First-principles data

| formula | symmetry | system | theory | remark | result |
|---|---|---|---|---|---|
| CoSi2 | Fm-3m | Cu migration by the vacancy mechanism, on Co's site, paired with a vacancy of Co | optB86b-vdW on r2SCAN geometries | the same calculation in r2SCAN missed its lab check; an upper bound | extrinsic diffusion activation energy (fixed vacancy concentration) 2.54 eV |
| Ge | Fd-3m | ordered alloy with Sn on 1 of 8 Ge sites, neutral Ge7Sn cell of symmetry P-43m, in tension along [111], other stresses relaxed | RPBE | not checked against measurements; earlier instabilities weren't tested | tensile σ_ideal (first true-stress peak) 9.69 GPa; engineering tensile strain at peak stress 16.2 %; change in ideal tensile strength relative to the pure host -10.9 % |
| periclase (MgO) | - | point defect C_O, charge +2, spin 1, about C2v symmetry, nucleus: O with 6 Mg at 1.92 to 2.16 Å, 3.11 Å from the atom with the most spin, mean of 2 alike | r2SCAN on HSE06 geometries | this charge is never the stable one; in a test radical the isotropic part was over 25% off the all-electron value | ¹⁷O Fermi contact term -3.94 MHz; A_dip(¹⁷O) (A∥ = A_iso + 2A_dip) -2.15 MHz |
| TiO2(001) (anatase, hydroxylated, terminal OH at 4.7 nm⁻²) | - | Ti atom (in Cl2Ti; bonded to 2 Cl, and to 2 O of the surface) of the adsorbed product of the step O-H* + O-TiCl3* → (O)2TiCl2* + HCl (earlier: TiCl4 binds at O-H and loses Cl as HCl), coverage 0.78 × 10¹⁴ cm⁻² | HSE06 ΔSCF on r2SCAN+rVV10 geometries | its lab check passed, but had no case like this; the real surface's full reconstruction is left out; the product may have lower forms; less sure for a transition metal in a compound | titanium 2p3/2 core-electron binding energy shift (ΔCEBE) from the same level in the substrate -0.57 eV |
| polar orthorhombic (Pca21) Hf0.5Zr0.5O2 with Ce on 6.25% of the cation sites | - | (111) film at +1% biaxial strain, one quasi-random Hf15Zr15Ce2O64 cell, single domain, axis 1 the long one and 3 along the polarization as counted from fluorite | r²SCAN | not checked against measurements | C11 318 GPa; C22 383 GPa; C33 379 GPa; C23 124 GPa; C13 91 GPa; C12 121 GPa |
| breakup of the free negative ion GaI2⁻ into GaI⁻ and I fragments | - | - | ωB97M-V//ωB97X-D3(BJ) | not checked against measurements | energy of dissociation at 0 K 3.66 eV |
| TlNa | P6_3/mmc | r²SCAN geometry | r2SCAN+SOC | its Fermi surface is small, so slight doping could change this greatly | average Fermi velocity 4.98 ×10⁵ m/s |
| amorphous oxide of Ga and Zn in the atomic ratio 5:1 | - | O atom (bonded to 2 Ga and 2 Zn; 3.19 Å from the defect) at interstitial H (charge +1; as a hydroxyl; nearest metals Zn at 2.4 Å, Ga at 2.6 Å, Ga at 2.6 Å, Zn at 2.8 Å and Zn at 2.8 Å) | r²SCAN | such values missed their lab check; a learned potential made the glass | C_Q (e²qQ/h) of ¹⁷O 3.50 MHz; quadrupole asymmetry parameter η 0.62 |
| gas-phase reaction GaMe2(Me-amd) → GaMe(Me-amd) + Me | - | Me-amd: N,N'-dimethylacetamidinato | a collision-limit estimate on r2SCAN-D4//PBE0-D3(BJ) | not checked against measurements | log10 of the upper limit to the high-pressure-limit rate constant (s⁻¹) at 200 °C -14.4; log10 of the upper limit to the high-pressure-limit rate constant (s⁻¹) at 300 °C -8.6; log10 of the upper limit to the high-pressure-limit rate constant (s⁻¹) at 400 °C -4.6 |
| NiSi2 | Fm-3m | S on Ni's site | PBEsol | not checked against measurements | defect relaxation volume 11.2 Å^3; slope of the defect formation energy versus biaxial strain in the (001) plane (tensile positive) -64 meV/%; strain derivative of the defect formation energy under uniaxial tension along [100] -19 meV/% |
| hydroxylated m-ZrO2(-111) surface (4.5 bridging OH/nm²) | - | bis(ethylcyclopentadienyl)ruthenium adsorbed on a full inhibitor layer of 3-hexyne (bound by hexyne + H* → C6H11*; 3.0 per nm²), less one molecule per cell,, lateral cell area: 1.33 nm² | transition-state theory on HSE06-D3(BJ)//r2SCAN+rVV10 | not checked against measurements; the reference layer relaxed to a lower form; with estimated vibrations | kB T² d ln k_des/dT for molecular desorption at 250 °C 0.69 eV; 150 °C rate constant for desorption as the intact molecule, as log10(k/s⁻¹) 10.0; 250 °C rate constant for desorption as the intact molecule, as log10(k/s⁻¹) 11.6; 350 °C rate constant for desorption as the intact molecule, as log10(k/s⁻¹) 12.6 |
| amorphous Si3N4 with 4.3 NH2 and 4.3 NH per 100 Å² of surface | - | reaction N-H* + Si2H6 → N-SiH2(SiH3)* + H2, 1.16 nm² supercell, gas pressure 10 Pa | transition-state theory on rev-vdW-DF2//r2SCAN+rVV10 | not checked against measurements; its edge-sharing tetrahedra may be unusually reactive; one patch of a glass that a learned potential made; the slab has a lower form | base-10 logarithm of the product desorption rate constant in s⁻¹ at 250 °C 12.9 |